Simulation summary

Li5Mg2Cu4Ge4 in F-43m / r2SCAN+rVV10 / width of the clear window above the lowest plasmon: 0.00 eV / width of the hyperbolic range of photon energy: 0.00 eV / chroma C*: 41 / lightness L*: 47 / redness a*: 27 / yellowness b*: -31
S8SeTa3 in P2_1/m, No. 11 / DFT-r2SCAN / width of the clear window above the lowest plasmon: 0.00 eV / width of the hyperbolic range of photon energy: 1.45 eV / chroma C*: 11 / lightness L*: 70 / redness a*: 0.00 / yellowness b*: 11